orthorhombic molybdenum rhenium selenide MoReSe4 [Pmmn], two-dimensional crystal, number of layers: 1
functional: rVV10
N(E) within ~0.2 eV of EF: 0.453 states/eV per atom

intermetallic Fe7Ni2, (0001)-oriented film, ~7 Å thick ({111} of the parent cubic lattice), outermost Fe replaced by Co
functional: HISS
N(E) within ~0.2 eV of EF: 0.248 states/eV per atom
spin polarisation in the vicinity of the Fermi level: -8.09 %
highest spin moment of any atom: 3.414 Bohr magnetons

tetragonal intermetallic Ru3CoNiAl5 [P4mm], (1 1 0) slab, 6.3 Å thick layer
functional: LDA
N(E) within ~0.2 eV of EF: 0.887 states/eV per atom

FeB-type zirconium monosilicide, (1 1 0) slab, 5.0 Å thick layer
functional: r2SCAN
N(E) within ~0.2 eV of EF: 0.464 states/eV per atom

intermetallic Mg3Ir2PdIn3, (10-10)-oriented film, thickness t ≈ 13 Å (ordered-cell indices), Al substitution at the outermost In sites
functional: HSE06
N(E) within ~0.2 eV of EF: 0.329 states/eV per atom

rhombohedral intermetallic SrNiAl2 [R-3m], (11-20) slab, 8.3 Å thick layer
functional: PBEsol
N(E) within ~0.2 eV of EF: 0.766 states/eV per atom

LaPdSn [P-62m], (10-10) surface, 13.1 Å film
functional: HISS
N(E) within ~0.2 eV of EF: 0.396 states/eV per atom

rhombohedral intermetallic Mg2Sc2Ag3 [R-3m], (10-11) slab, 8.1 Å thick layer
functional: r2SCAN+SOC
N(E) within ~0.2 eV of EF: 0.676 states/eV per atom

tetragonal intermetallic ScMnPt2 [I4/mmm], (1 0 0) slab, 6.1 Å thick layer
functional: HSE06
N(E) within ~0.2 eV of EF: 0.403 states/eV per atom
spin polarisation in the vicinity of the Fermi level: -11.40 %
highest spin moment of any atom: 4.629 Bohr magnetons

tetragonal intermetallic MoRh3Zn2 [P4/mmm], (1 1 0) slab, 4.0 Å thick layer
functional: optB88-vdW
N(E) within ~0.2 eV of EF: 0.961 states/eV per atom

triclinic intermetallic Sn2HgBi2 [P-1], (1 0 0) slab, 17.6 Å thick layer
functional: SCAN+rVV10
N(E) within ~0.2 eV of EF: 0.467 states/eV per atom

Pd4Au3 [Immm], (010) surface, 7.9 Å film
functional: r2SCAN
N(E) within ~0.2 eV of EF: 1.076 states/eV per atom